Task: estimate the GGA-PBEsol result for O-site N (site 1 of 4) in Ba<sub>2</sub>Ta<sub>5</sub>O<sub>9</sub> (space group P4/mmm) (1 in every 18 substituted).
Answer: energy of substitution 1.65 eV

Q: What does MS-PBEl give for Rb<sub>2</sub>PdSSe (100) (space group Cmc2<sub>1</sub>) (t<sub>film</sub> = 3.7 Å)?
A: The conduction band minimum below the vacuum level is 1.81 eV.

Task: estimate the r²SCAN result for a neutral missing Hf atom (14-fold site) in Hf<sub>4</sub>CuZn<sub>3</sub> (space group P4/mmm) (cell size N<sub>atoms</sub> = 32).
Answer: density of electronic states g(E) within roughly 0.4 eV on either side of the Fermi level 0.684 states/eV per atom

Q: What does r²SCAN give for vanadium-site Nb in Ti<sub>4</sub>VN<sub>4</sub> (space group I4/m) (1 in every 4 substituted) (remark: doubtful: it includes the strain energy of another functional's geometry)?
A: The energy of substitution is 0.12 eV.

Task: estimate the EV93 result for the (110) surface of Cu2SiS3 (space group Cmc21) (10.9 Å film).
Answer: E<sub>vac</sub> − E<sub>VBM</sub> 4.85 eV

Task: estimate the GGA-PBEsol result for LaPdZn (space group Pnma).
Answer: density of electronic states g(E) within roughly 0.4 eV on either side of the Fermi level 0.657 states/eV per atom

Task: estimate the AM05 result for SrCa<sub>4</sub>Au<sub>2</sub> (100) (space group P2<sub>1</sub>/m) (t<sub>film</sub> = 7.6 Å).
Answer: vacuum work function 2.06 eV

Task: estimate the GGA-PBEsol result for BaAu<sub>2</sub>InSn (110) (space group P4/nmm) (t<sub>film</sub> = 9.8 Å).
Answer: vacuum work function 3.75 eV

Q: What does vdW-DF-C09 give for Ta<sub>5</sub>Rh<sub>4</sub>Pd (101) (space group P4/mmm) (t<sub>film</sub> = 11.2 Å) (remark: doubtful: it includes the strain energy of another functional's geometry)?
A: The surface energy is 3.18 J/m^2.

Q: What does GGA-PBEsol give for TiVO<sub>4</sub> (110) (space group C222<sub>1</sub>) (t<sub>film</sub> = 13.8 Å)?
A: The vacuum work function is 5.14 eV.

Q: What does r²SCAN give for neutral vanadium on the Mn site in Mn<sub>2</sub>V<sub>2</sub>O<sub>7</sub> (space group P-1) (cell size N<sub>atoms</sub> = 66)?
A: The avg. 1NN radial relaxation around the defect (+ outward, − inward) is -0.150 Å and the maximum displacement of a host atom from its unrelaxed position is 0.477 Å.

Task: estimate the MS-B86bl result for MoPd<sub>2</sub> (0001) (space group R-3m) (t<sub>film</sub> = 13.5 Å).
Answer: surface energy 1.12 J/m^2

Q: What does HSE06 give for TaNb<sub>7</sub>N<sub>8</sub> (space group P-6m2)?
A: The cell volume per atom is 10.5 Å³ per atom.

Q: What does HSE06 give for BeTlCl<sub>3</sub> (110) (space group C2/m) (t<sub>film</sub> = 13.5 Å)?
A: The E<sub>vac</sub> − E<sub>VBM</sub> is 7.68 eV.

Q: What does PET-OMat-S (machine-learned potential) give for a neutral S vacancy (site 1 of 3) in TaW3S3Se5 (space group Pm) (24-atom cell, from the pure elements) (remark: doubtful: it includes the strain energy of another functional's geometry)?
A: The energy of formation is 3.36 eV.

Task: estimate the MACE-MPA-0 (machine-learned potential) result for a neutral missing Pt atom (3-fold site) in Ca<sub>3</sub>Pt<sub>4</sub>Si<sub>2</sub> (space group C2/m) (27-atom supercell, referenced to the pure elements) (remark: doubtful: it relaxed to a cell whose proportions differ from the given one's by over 8%).
Answer: energy of formation 2.30 eV

Task: estimate the GGA-PBEsol result for Ru<sub>4</sub>FeIr<sub>4</sub> (space group I4/mmm).
Answer: K<sub>0</sub> 336 GPa

Q: What does HISS give for a (100)-oriented film of Ca<sub>2</sub>AlF<sub>8</sub> (around 13 Å in thickness, indices relative to the ordered structure's axes)?
A: The vacuum work function is 9.44 eV.

Task: estimate the PET-OMat-S (machine-learned potential) result for Ca3Mg2In3 (space group Immm).
Answer: cell volume per atom 27.0 Å³ per atom

Q: What does LDA give for Au<sub>2</sub>Ag (space group Pnma)?
A: The density of electronic states g(E) within roughly 0.4 eV on either side of the Fermi level is 0.279 states/eV per atom.

Q: What does HSE06 give for Ag<sub>5</sub>Se<sub>2</sub>S (100) (space group Imm2) (t<sub>film</sub> = 4.4 Å)?
A: The theoretical bandgap energy is 0.00 eV.

Task: estimate the GGA-PBEsol result for PbSnSeTe (space group Pmm2).
Answer: cell volume per atom 29.8 Å³ per atom

Task: estimate the GGA-PBEsol result for Rb2VF2Cl4 (space group C2/m) (remark: without LO-TO splitting).
Answer: maximum zone-center phonon frequency (no LO-TO splitting) 655 cm^-1

Q: What does HSEsol give for Ge substituting for Zn in ZnV2O4 (space group I41/amd) (1 in 4) (remark: not the ground state)?
A: The density of electronic states g(E) within roughly 0.4 eV on either side of the Fermi level is 0.014 states/eV per atom, the net μ<sub>spin</sub> per cell is 16 μB and the largest on-site spin moment is 1.647 μB.